{"compound": "VCo₅Pt₂", "space_group": "Pmmm, No. 47", "method": "r2SCAN", "largest atomic moment [μB]": 2.05, "magnetisation [T]": 1.12, "size of the spin polarisation at Fermi level [%]": 56, "lead of parallel spins over the best other order [meV per magnetic atom]": 4}
{"compound": "AuSnF₈", "space_group": "Cc, No. 9", "method": "r2SCAN", "largest atomic moment [μB]": 0.40, "magnetisation [T]": 0.00, "lead of parallel spins over the best other order [meV per magnetic atom]": -2}
{"compound": "Mn₃Fe₂Se₆", "space_group": "C2, No. 5", "method": "r2SCAN", "largest atomic moment [μB]": 4.18, "magnetisation [T]": 0.00, "lead of parallel spins over the best other order [meV per magnetic atom]": -313}
{"compound": "CsRbV₂F₆", "space_group": "Fm3̄m, No. 225", "method": "r2SCAN+U", "largest atomic moment [μB]": 2.30, "magnetisation [T]": 0.00, "lead of parallel spins over the best other order [meV per magnetic atom]": -29}
{"compound": "Na2UF6", "space_group": "P-1", "method": "r2SCAN+U", "remark": "the magnetic order is undecided", "largest atomic moment [μB]": 1.69, "magnetisation [T]": 0.20, "lead of parallel spins over the best other order [meV per magnetic atom]": 0.0}
{"compound": "Fe₇B₃", "space_group": "P6₃mc, No. 186", "method": "PBE", "largest atomic moment [μB]": 1.94, "magnetisation [T]": 1.60, "size of the spin polarisation at Fermi level [%]": 41, "lead of parallel spins over the best other order [meV per magnetic atom]": 87}
{"compound": "Rb₂K₂IrO₄", "space_group": "C2/m, No. 12", "method": "r2SCAN", "largest atomic moment [μB]": 1.17, "magnetisation [T]": 0.00, "lead of parallel spins over the best other order [meV per magnetic atom]": -3}
{"compound": "Mn₃PtO₆", "space_group": "Cmmm, No. 65", "method": "r2SCAN+U", "largest atomic moment [μB]": 4.23, "magnetisation [T]": 1.24, "size of the spin polarisation at Fermi level [%]": 75, "lead of parallel spins over the best other order [meV per magnetic atom]": 25}
{"compound": "3C-BaOsO₃", "method": "r2SCAN", "largest atomic moment [μB]": 0.88, "size of the spin polarisation at Fermi level [%]": 28}
{"compound": "VMnB₂", "space_group": "P2₁/m, No. 11", "method": "r2SCAN", "largest atomic moment [μB]": 2.31, "magnetisation [T]": 0.00, "size of the spin polarisation at Fermi level [%]": 0.0, "lead of parallel spins over the best other order [meV per magnetic atom]": -18}
{"compound": "Ca2MnO3", "space_group": "Fddd", "method": "HSE06", "largest atomic moment [μB]": 4.34, "magnetisation [T]": 0.00, "lead of parallel spins over the best other order [meV per magnetic atom]": -10}
{"compound": "NbMn₂Si₂", "space_group": "I4/mmm, No. 139", "method": "r2SCAN", "remark": "the magnetic order is undecided", "largest atomic moment [μB]": 2.40, "magnetisation [T]": 0.81, "size of the spin polarisation at Fermi level [%]": 24, "lead of parallel spins over the best other order [meV per magnetic atom]": 1.5}
{"compound": "HgMoF₆", "space_group": "R3̄, No. 148", "method": "r2SCAN+U", "largest atomic moment [μB]": 1.12, "magnetisation [T]": 0.00, "lead of parallel spins over the best other order [meV per magnetic atom]": -2}
{"compound": "Mn₂TiO₅", "space_group": "Cc, No. 9", "method": "r2SCAN+U", "largest atomic moment [μB]": 3.40, "magnetisation [T]": 1.11, "lead of parallel spins over the best other order [meV per magnetic atom]": 6}
{"compound": "Li₂CrF₆", "space_group": "P2₁/c, No. 14", "method": "r2SCAN+U", "remark": "the magnetic order is undecided", "largest atomic moment [μB]": 1.64, "magnetisation [T]": 0.25, "lead of parallel spins over the best other order [meV per magnetic atom]": 1}
{"compound": "MnScZrF₉", "space_group": "P3m1, No. 156", "method": "PBEsol", "largest atomic moment [μB]": 4.10, "magnetisation [T]": 0.00, "lead of parallel spins over the best other order [meV per magnetic atom]": -1}
{"compound": "Ba₂Mn₃As₃F", "space_group": "P4/mmm, No. 123", "method": "r2SCAN+rVV10", "largest atomic moment [μB]": 3.93, "magnetisation [T]": 0.00}
{"compound": "Hg₂Be₂V₂F₁₃", "space_group": "P1̄, No. 2", "method": "r2SCAN+U", "remark": "the magnetic order is undecided", "largest atomic moment [μB]": 1.39, "magnetisation [T]": 0.06, "lead of parallel spins over the best other order [meV per magnetic atom]": 0.0}
{"compound": "potassium hexachloroniobate(IV)", "space_group": "P4/mnc, No. 128", "method": "r2SCAN", "largest atomic moment [μB]": 0.63, "magnetisation [T]": 0.05, "lead of parallel spins over the best other order [meV per magnetic atom]": 0.0}
{"compound": "ThCoH4", "space_group": "P21/m", "method": "r2SCAN", "largest atomic moment [μB]": 0.85, "magnetisation [T]": 0.00, "size of the spin polarisation at Fermi level [%]": 0.0, "lead of parallel spins over the best other order [meV per magnetic atom]": -35}
{"compound": "NaFeGeF₇", "space_group": "Imma, No. 74", "method": "r2SCAN", "largest atomic moment [μB]": 3.35, "magnetisation [T]": 0.00, "lead of parallel spins over the best other order [meV per magnetic atom]": -30}
{"compound": "V₂CO", "space_group": "R3̄m, No. 166", "method": "r2SCAN", "largest atomic moment [μB]": 0.84, "magnetisation [T]": 0.00, "size of the spin polarisation at Fermi level [%]": 0.0, "lead of parallel spins over the best other order [meV per magnetic atom]": -28}
{"compound": "V2CN", "space_group": "R-3m", "method": "r2SCAN", "largest atomic moment [μB]": 0.43, "magnetisation [T]": 0.00, "size of the spin polarisation at Fermi level [%]": 0.0, "lead of parallel spins over the best other order [meV per magnetic atom]": -4}
{"compound": "MnPdP", "space_group": "P6̄2m, No. 189", "method": "r2SCAN", "largest atomic moment [μB]": 3.89, "magnetisation [T]": 0.00, "size of the spin polarisation at Fermi level [%]": 0.0, "lead of parallel spins over the best other order [meV per magnetic atom]": -8}